the Ta-Fe-Co compound Ta2Fe3Co (P6_3/mmc, hexagonal) was studied in r²SCAN, where its volume per atom equals 13.3 Å^3/atom.
MoSi (molybdenum silicide) (Cmcm, orthorhombic) was studied in r²SCAN, where its volume per atom equals 14.0 Å^3/atom.
CsRb3Ag2As2 (cesium rubidium silver arsenide) (Pm, monoclinic) was studied in r2SCAN+rVV10, where its volume per atom equals 33.0 Å^3/atom.
Ra3Fe2CmO9 (P-3m1) was studied in r2SCAN+U, where its volume per atom equals 14.3 Å^3/atom.
Within r²SCAN, Eu(OH)2Cl (P2_1/m, monoclinic) is found to have a volume per atom of 12.2 Å^3/atom.
Within r²SCAN, Sr3Zn2In (Cmmm) is found to have a volume per atom of 30.8 Å^3/atom.
the Ti-Nb-Sn compound Ti3Nb3Sn2 (R32, rhombohedral) was studied in r²SCAN, where its volume per atom equals 18.3 Å^3/atom.
Cs5Sb2Br2 (Cmce, orthorhombic) was studied in r2SCAN+rVV10, where its volume per atom equals 46.8 Å^3/atom.
CsHfON (Pca2_1, orthorhombic) was studied in r²SCAN, where its volume per atom equals 21.6 Å^3/atom.
the Ba-Rh-Ag-Sn compound BaRhAgSn2 (I-4m2, tetragonal) was studied in r²SCAN, where its volume per atom equals 25.7 Å^3/atom.
Within r2SCAN+rVV10, the Sr-Ag-Bi compound Sr2AgBi (Fm-3m, cubic) is found to have a volume per atom of 31.7 Å^3/atom.
Within r2SCAN+U, AgVF5 (C2/c) is found to have a volume per atom of 14.5 Å^3/atom.
CsTlSiSe2S (C2/m, monoclinic) was studied in r2SCAN+rVV10, where its volume per atom equals 31.7 Å^3/atom.
Within r²SCAN, the Sc-Co-Ag-In compound Sc5Co2AgIn2 (P4/mbm, tetragonal) is found to have a volume per atom of 19.6 Å^3/atom.
Within r2SCAN+rVV10, CaSeBr (C2/m, monoclinic) is found to have a volume per atom of 27.1 Å^3/atom.
Within r2SCAN+U, La2CdCoO6 (lanthanum cadmium cobalt oxide) (R-3, rhombohedral) is found to have a volume per atom of 12.7 Å^3/atom.